ωB97M-V/SMD//B3LYP-D4 predicts that the aqueous cleavage of the Si-N bond of Si(NH2)2(OH)-NH2 (a cluster model of silicon nitride) by HO2⁻ (keeping its O-O bond) (3 further explicit waters, etchant at 1 mol/L, associative path) (remark: this method missed its lab check) has an electronic energy of the third intermediate relative to the separated reactants (adduct) of -64.1 kJ/mol, an electronic energy of the fourth transition state relative to the separated reactants (Si-N breaks) of -51.2 kJ/mol and an electronic energy of the product complex relative to the separated reactants of -99.1 kJ/mol.
ωB97M-V/SMD//B3LYP-D4 predicts that cleavage by F⁻ in water of the Si–N bond of a corner SiF-NH unit in the silicon nitride cage cluster Si<sub>4</sub>(NH)<sub>6</sub> with its remaining corners capped by H (with 3 extra explicit water molecules and 1 M etchant, via an associative route) (remark: this method missed its lab check) has an electronic energy of the third intermediate relative to the separated reactants (adduct) of -35.1 kJ/mol.